DFT results

- KBaAuTe (P4/nmm, tetragonal): DFT (r2SCAN) net magnetic moment 0.00 μB/atom
- Ti2GeO5 (P21/c): r2SCAN+U net magnetic moment 0.00 μB/atom
- HfPtAl (F-43m, cubic): DFT (r2SCAN) net magnetic moment 0.33 μB/atom
- CoSb2-type RhP2: r2SCAN+rVV10 net magnetic moment 0.00 μB/atom
- Ba2MoO4 (I4/mmm, tetragonal): r2SCAN+rVV10 net magnetic moment 0.00 μB/atom
- K9MnGa4O10(OH)4F4 (C222, orthorhombic): DFT (r2SCAN) net magnetic moment 0.00 μB/atom
- AlCO4 (Pm, monoclinic): r2SCAN+rVV10 (remark: the magnetic order is undecided) net magnetic moment 0.08 μB/atom
- BaY2WTe6 (P-1): DFT (r2SCAN) net magnetic moment 0.00 μB/atom
- MoNi2P3 (P-6m2, hexagonal): r2SCAN+rVV10 net magnetic moment 0.00 μB/atom
- Hf3Te (C2/m, monoclinic): DFT (r2SCAN) (remark: the magnetic order is undecided) net magnetic moment 0.10 μB/atom
- MnFe4Ga3 (I4/mmm): DFT (r2SCAN) net magnetic moment 0.00 μB/atom
- LaPd6Si3 (P21/m, monoclinic): DFT (r2SCAN) net magnetic moment 0.00 μB/atom